DFT results

## amorphous In-Ga oxide (In:Ga = 3:1), O atom (bonded to 2 In and 1 Ga; 2.78 Å from the defect) at interstitial H (charge -1; as a hydroxyl; nearest metals In at 2.6 Å, In at 2.6 Å, In at 3.2 Å, Ga at 3.2 Å and In at 3.3 Å)
DFT (r2SCAN) results
remark: not checked against measurements; a learned potential made the glass; it may ionize in a larger cell; metals trap two of the electrons, and in HSE06 such forms are almost never as stable as charge +1; without the cell's charged background, about 0.2 eV higher per unit of positive charge; with the core hole its sign may differ
initial-state contribution to the O 1s binding energy shift from the average over O atoms in the defect-free film: -0.01 eV
O 1s BE shift (initial state only, same atom, defective minus pristine): 0.16 eV